Calculated properties

crystal  space group  case  method  electronic DOS in a window of about ±0.4 eV centered on the Fermi energy [states/eV per atom]
NaCl-type indium monoselenide  -  -  PBEsol+U  0.436
Sc4BBrCl4  C2/m  neutral Sc vacancy (next to 2 B, 2 Br and 2 Cl), 30-atom cell  HSE12s  0.221